When the fluorine-on-oxygen substitutional defect in InGaZnO4 (amorphous, 270 K/ps cooling) (original O coordination: 1 Ga at 1.87 Å, 2 Zn at 2.03 and 2.05 Å, 1 In at 2.26 Å, electron chemical potential at the CBM, referred to half a molecule each of F2 and O2) is calculated with r2SCAN meta-GGA (remark: a learned potential made the glass; not checked against measurements; one site in one model; includes a lasting rearrangement of the glass), the defect formation energy, q = +1 is -1.06 eV.
When MoO adsorbed on Mo(110) is calculated with rev-vdW-DF2 (remark: this method missed its lab check), the formation energy referenced to solid Mo and gas-phase H2O and H2 is -0.24 eV.
We ran RPBE//rev-vdW-DF2 on adsorbed COH on Ru(10-11) (remark: the same calculation in rev-vdW-DF2 missed its lab check) and found that its formation energy relative to CH4(g), H2O(g) and H2(g) is 1.16 eV.